low-density amorphous InGaZnO4 (5.53 g/cm³), O atom (bonded to 2 In and 1 Ga; 3.89 Å from the defect) at interstitial H (charge -1; as H on metal; nearest metals Zn at 1.6 Å, Zn at 2.0 Å, Zn at 2.6 Å, Ga at 3.1 Å and Ga at 3.2 Å); r²SCAN (remark: such values missed their lab check; a learned potential made the glass; usually not the lowest form at this charge); ¹⁷O C_Q 5.35 MHz; quadrupolar asymmetry 0.42
second intermediate in the aqueous cleavage of the Si-N bond of Si(NH2)2(OH)-NHSiH3 (a cluster model of silicon nitride) by acid hydrolysis with H3O⁺, 3 further explicit waters, etchant at 1 mol/L, associative path; at this point: adduct; ωB97M-V/SMD//B3LYP-D4; Wiberg bond index of the Si–N bond to the leaving group 0.73; intrinsic atomic orbital partial charge on the central silicon atom 1.79 e; IAO charge q(N) of the leaving atom -1.18 e
dissociation of adsorbed HCOOH into adsorbed HCOO and H on Mo(321); RPBE//rev-vdW-DF2; barrier height from the adsorbed reactant to the transition state 1.07 eV; apparent activation energy relative to the gas-phase reactant 0.00 eV
the reaction MoF5(g) + 13/4 SiH3N(CH3)2(g) → MoSi2(s) + 5/4 SiF4(g) + 13/4 CH3NCH2(g) + 13/2 H2(g); RPBE//rev-vdW-DF2 (remark: this method missed its lab check, putting depositions too far uphill); reaction energy from total electronic energies -2.66 eV; reaction free energy at 200 °C with each gas at 1 bar -6.92 eV; reaction free energy at 300 °C with each gas at 1 bar -7.66 eV; reaction free energy at 400 °C with each gas at 1 bar -8.41 eV
gas-phase reaction Rh(acac)(C2H4)2 → Rh(acac)(C2H4) + C2H4, acac: acetylacetonato; a collision-limit estimate on PBE0-D3(BJ) (remark: not checked against measurements); log₁₀ of the upper-bound high-pressure-limit rate coefficient in s⁻¹ at 200 °C 0.0; log₁₀ of the upper-bound high-pressure-limit rate coefficient in s⁻¹ at 300 °C 3.3; log₁₀ of the upper-bound high-pressure-limit rate coefficient in s⁻¹ at 400 °C 5.6
isolated neutral Mg–Re atom pair, lowest electronic state found, head-on collision, by centre-of-mass energy; scalar-relativistic ωB97M-V (remark: not checked against measurements); classical turning point at 300 eV 0.770 angstrom; classical turning point at 1000 eV 0.543 angstrom; classical turning point at 3000 eV 0.3755 angstrom
gallium nitride (GaN), N_{i}-P_{N} pair, charge -1, atom: Ga with 3 N at 1.93 to 1.96 Å and 1 P at 2.14 Å, 2.1 Å from the defect; r2SCAN ΔSCF (remark: such values missed their lab check, which had only other elements); ΔBE(Ga 2p) vs. defect-free bulk -0.75 eV; Ga 2p initial-state CLS vs. defect-free bulk -0.41 eV; ΔE_B(Ga 2p) due to final-state effects (vs. the pristine host) -0.34 eV
gaseous TaCl2(OH), name: dichloro(hydroxo)tantalum; ωB97M-V without VV10//ωB97X-D3(BJ) (remark: a ground state's spin is unsure; spin-contaminated); μ_tot 2.80 D
single Ni atom adsorbed on monolayer 1T-HfS2; transition-state theory on HSE06//r2SCAN+rVV10 with r2SCAN+rVV10's prefactor (remark: the same calculation in r2SCAN+rVV10 missed its lab check on barriers); hopping rate per path in the easiest direction at 25 °C 0.0015 s⁻¹; hopping rate per path in the easiest direction at 100 °C 1.9 s⁻¹; hopping rate per path in the easiest direction at 250 °C 6500 s⁻¹; hopping rate per path in the easiest direction at 400 °C 600000 s⁻¹
reaction of adsorbed NH with adsorbed O to form adsorbed OH and adsorbed N on ruthenium (10-11); RPBE//rev-vdW-DF2 (remark: not checked against measurements); ΔE_rxn (species adsorbed separately) 0.58 eV
tetragonal (P42/nmc) phase of HfO2 doped with Ca on 3.12% of cation sites, with 1.56% of the O sites vacant for charge compensation, stress-free, one quasi-random Hf31CaO63 cell; r2SCAN+rVV10; average volume per cation 33.08 Å3
clean Ir(111), surface Ir atom (bonded to 9 Ir, and to C and Al of the adsorbate; 0.2 Å above the adsorbate-free surface's top heavy atom) beside intact adsorbed AlMe2Cl, coverage 0.98 per nm²; r2SCAN ΔSCF on r2SCAN+rVV10 geometries (remark: its lab check passed, but had no case like this; partly dissociated, with a bond stretched by over 18%); Ir 4f7/2 core-level binding energy (CLBE, Fermi-level reference, aligned to one measured peak) 60.55 eV; Ir 4f7/2 chemical shift referenced to the substrate's own Ir 4f7/2 line -0.26 eV; initial-state contribution to the substrate-referenced iridium 4f7/2 binding-energy shift -0.45 eV; Ir 4f7/2 XPS shift due to final-state effects, measured from the substrate's own peak 0.19 eV
gaseous RhHCl, name: chlorohydridorhodium; binary-encounter-Bethe (BEB) theory on Hartree-Fock orbitals with an ωB97M-V threshold (remark: not checked against measurements; Hartree-Fock's electronic state may differ from DFT's); total electron-impact ionization cross section Q_ion(70 eV) 9.29 Å²; total electron-impact ionization cross section Q_ion(100 eV) 9.04 Å²; total electron-impact ionization cross section Q_ion(200 eV) 7.27 Å²; total electron-impact ionization cross section Q_ion(500 eV) 4.33 Å²; total electron-impact ionization cross section Q_ion(1000 eV) 2.64 Å²
Ta2N (P-31m), interstitial Li; r²SCAN (remark: not checked against measurements); heat of solution of Li from bulk lithium 4.17 eV
alpha-quartz silica (P3221), Si_{i}, net spin 0 μB at charge +2 and 1 μB at charge +1, in a metastable form at charge +1; r²SCAN (remark: one vibration describes it poorly; such values missed their lab check); Huang–Rhys factor in charge state +2, starting from the geometry of charge state +1 50; effective phonon energy at charge +2, +2/+1 configuration coordinate 19 meV; Huang–Rhys factor in charge state +1, starting from the geometry of charge state +2 89; effective phonon energy at charge +1, +2/+1 configuration coordinate 17 meV; full width at half maximum of the emission band at 0 K for electron capture at charge +2 0.53 eV; luminescence band width at 0 K for capture of a hole by the defect with charge +1 0.50 eV
bixbyite indium oxide (Ia-3), O_{i}-Ti_{In} pair, charge 0, spin 1/2, on the In site with 6 O at a mean 2.19 Å, about C1 symmetry, nucleus: In with 6 O at 2.13 to 2.21 Å, 2.15 Å from the atom with the most spin; HSE06 (remark: this charge is never the stable one; the isotropic part lacks core polarization); A(¹¹⁵In) principal value (smallest in magnitude) -47.8 MHz; principal ¹¹⁵In hyperfine coupling constant of intermediate magnitude -48.6 MHz; principal ¹¹⁵In hyperfine coupling constant of largest magnitude -52.7 MHz